Fe₂AlB₂ MAB phase, manganese dissolved at low concentration / r2SCAN (remark: it replaces Fe) / heat of solution ΔH_sol at the solubility limit: 0.09 eV / volume change: -0.2 Å³ per solute atom / solute magnetic moment: 1.5 μB
stannite-type Cu₂HgSnTe₄, fluorine at the tellurium position, growth conditions giving the lowest defect formation energy / r2SCAN+rVV10 with HSE06 band edges (remark: further charges may be stable) / formation energy (charge +1, Fermi level at VBM): 1.45 eV / formation energy (charge -1, Fermi level at VBM): 2.14 eV
strontium calcium oxide (SrCa₅O₆) (C2/m), vacant oxygen site, on the 8j site with fractional coordinates 0.24, 0.33, 0.75 / DD-RSH-CAM (remark: further charges may be stable) / ε(+2/+1) − Ev: 3.23 eV / Ec − ε(+2/+1): 3.68 eV / ε(+1/0) − Ev: 5.00 eV / Ec − ε(+1/0): 1.92 eV
Ag2BiSbSe4 (Imma), Sn on Bi's site, in the growth that favours it most / r2SCAN with HSE06 band edges / formation energy (charge -1, Fermi level at VBM): 0.60 eV